Calculated properties

amorphous InGaZnO4 (cooled at 270 K/ps), O atom (bonded to 3 In and 1 Ga; 3.78 Å from the defect) at interstitial H (charge +1; as a hydroxyl; nearest metals Ga at 2.3 Å, Zn at 2.5 Å, Zn at 2.7 Å, In at 2.8 Å and In at 3.5 Å) by LAK on r2SCAN geometries (remark: such values missed their lab check; a learned potential made the glass; includes a lasting rearrangement of the glass) → ¹⁷O QCC (C_Q) 2.44 MHz